α-cristobalite SiO2(101) surface with 4.9 single silanol groups per nm², band of the O-H stretch of weakly hydrogen-bonded OH bonded to Si (the higher in wavenumber of 2 such; one mode per cell) at the reacting site after the step O-H* + BCl3 → O-BCl2* + HCl, A_cell = 1.6 nm² by r2SCAN+rVV10 (remark: such values missed their lab check in r2SCAN+rVV10; the product may have lower forms) → harmonic wavenumber 3754 cm-1, harmonic wavenumber with D in place of H 2735 cm-1